{"compound": "a free-standing (100) film of 6 cation layers cut from polar orthorhombic (Pca21) ZrO2", "system": "polar axis c, 1×2 cell, bare, doped with 2 Sm for Zr and 1 O vacancy per 51 Å² cell, dopants in the outermost cation layer", "method": "r2SCAN on r2SCAN+rVV10 geometries", "remark": "the same calculation in r2SCAN+rVV10 missed its lab check; the doped film is only metastable; the doped film is only metastable with the dopants in the middle; includes a rearrangement of a face with the dopants in the middle", "E_seg (vs. film center, < 0 favorable) [eV per Sm]": -0.657}